{"compound": "Mo4Cr", "space_group": "I4/m, tetragonal", "method": "r2SCAN", "net spin moment [μB per atom]": 0.00}
{"compound": "Sc4ZnIn3", "space_group": "P4/mmm, tetragonal", "method": "r2SCAN", "net spin moment [μB per atom]": 0.00}
{"compound": "Rb3Cu2HgCl9", "space_group": "P-3m1, trigonal", "method": "r²SCAN+rVV10", "net spin moment [μB per atom]": 0.00}
{"compound": "Eu6PoO12", "space_group": "R-3, rhombohedral", "method": "r2SCAN", "net spin moment [μB per atom]": 1.89}
{"compound": "Ba6Ge2Bi", "space_group": "Immm, orthorhombic", "method": "r2SCAN", "net spin moment [μB per atom]": 0.09}
{"compound": "La4Ag3Si", "space_group": "P4/mmm, tetragonal", "method": "r2SCAN", "net spin moment [μB per atom]": 0.05}
{"compound": "SrIn2USe4", "space_group": "P2/m", "method": "r²SCAN+rVV10", "net spin moment [μB per atom]": 0.00}
{"compound": "Ti6GaGe", "space_group": "P-6m2", "method": "r2SCAN", "net spin moment [μB per atom]": 0.00}
{"compound": "LiTlRuCl6", "space_group": "P312", "method": "r²SCAN+rVV10", "net spin moment [μB per atom]": 0.00}
{"compound": "FrK2CoO2", "space_group": "I4/mmm, tetragonal", "method": "r2SCAN", "net spin moment [μB per atom]": 0.00}
{"compound": "VHO", "space_group": "F-43m", "method": "r2SCAN", "net spin moment [μB per atom]": 0.67}
{"compound": "LaFeN3", "space_group": "P-1, triclinic", "method": "r2SCAN", "net spin moment [μB per atom]": 0.00}